Simulation summary

rock-salt LuBi (space group Fm-3m) (-1% uniaxial strain along [001]) was studied in LDA+SOC, where its DOS within ~0.2 eV of EF equals 0.188 states/eV per atom and its mean Fermi velocity ⟨vF⟩ equals 6.878 10⁵ m/s.

Within hybrid DFT (HSE06), orthorhombic Ag₂Co₅Cu (space group Cmmm, no. 65) is found to have a DOS within ~0.2 eV of EF of 0.327 states/eV per atom, a spin polarization ratio near the Fermi energy of -31.45 % and a maximum atom-resolved spin moment of 2.128 μB.

Within DFT (r2SCAN), Hf2SiGe (space group Pmc21) is found to have a DOS within ~0.2 eV of EF of 0.185 states/eV per atom.

Within hybrid DFT (HSE06), monoclinic ordered HgS₀.₄Se₀.₄Te₀.₂ (space group C2/m, no. 12) (cell parameters taken from Pb₅S₂Se₂Te) (remark: doubtful: a control may not isolate what it is meant to, or may not be quite as described) is found to have a DOS within ~0.2 eV of EF of 0.080 states/eV per atom.

Within DFT (r2SCAN), rhombohedral BiNaO₆RuSb (space group R3, no. 146) (+2.4% isotropic strain within the (0001) plane) is found to have a DOS within ~0.2 eV of EF of 0.436 states/eV per atom, a spin polarization ratio near the Fermi energy of -100 %, a maximum atom-resolved spin moment of 0.832 μB and a direction-averaged in-plane stress σip (positive for tension) of 5.891 GPa.

Within DFT-PBEsol, CrVCo4Al2 (space group R-3m) is found to have a DOS within ~0.2 eV of EF of 0.587 states/eV per atom, a spin polarization ratio near the Fermi energy of 96.78 % and a maximum atom-resolved spin moment of 1.858 μB.

Within DFT (LDA), monoclinic HfPt₂Se₄Te₂ (space group Cm, no. 8) (+2% isotropic strain within the (001) plane) is found to have a DOS within ~0.2 eV of EF of 0.218 states/eV per atom.

Within DFT-PBEsol, 1T-Te₂Zr is found to have a DOS within ~0.2 eV of EF of 0.329 states/eV per atom and a mean Fermi velocity ⟨vF⟩ of 4.413 10⁵ m/s.

Within DFT-PBEsol, trigonal Al₂B₂NP₃ (space group P3m1, no. 156) is found to have a DOS within ~0.2 eV of EF of 0.121 states/eV per atom, a polycrystalline shear modulus in the Voigt-Reuss-Hill approximation of 89.70 GPa, an E_Hill of 220.7 GPa, an elastic tensor component C11 of 250.9 GPa, an elastic tensor component C12 of 67.15 GPa and an elastic tensor component C13 of 64.51 GPa.

hexagonal AgAlC₂Nb₄ (space group P6̄m2, no. 187) was studied in BLYP, where its DOS within ~0.2 eV of EF equals 0.478 states/eV per atom.

tetragonal Pt₄S (space group P4̄2₁c, no. 114) (under 10 GPa) was studied in DFT (r2SCAN), where its DOS within ~0.2 eV of EF equals 0.461 states/eV per atom.

cubic InPd₃ (space group Fm3̄m, no. 225) was studied in SCAN+rVV10, where its DOS within ~0.2 eV of EF equals 0.380 states/eV per atom and its mean Fermi velocity ⟨vF⟩ equals 7.066 10⁵ m/s.